Simulation summary

## SiO2 on Si(001) (model 3), interstitial H (charge -1; 4.5 Å into the amorphous SiO2 from the interface; nearest its centre are H at 0.0 Å, Si at 1.5 Å and O at 2.3 Å) in a stack
PBEsol on HSE06 geometries results
remark: atoms' shifts narrowly missed their lab check; one small model of the interface
defect-induced initial-state ΔEB(Si 2p) for one atom at a distance of 3.1 Å from the defect center: -1.30 eV
defect-induced O 1s XPS binding energy shift in the initial-state approximation for the one atom of the lower-valued of 2 types located 3.1 Å from the center of the defect: -0.76 eV
initial-state O 1s BE shift due to the defect for the atom with the higher of 2 distinct values 3.1 Å from its center: -0.49 eV
defect-induced initial-state ΔEB(O 1s) for one atom at a distance of 3.2 Å from the defect center: -0.50 eV
defect-induced initial-state ΔEB(O 1s) for one atom at a distance of 3.3 Å from the defect center: -0.72 eV
defect-induced initial-state ΔEB(Si 2p) for one atom at a distance of 3.5 Å from the defect center: -0.51 eV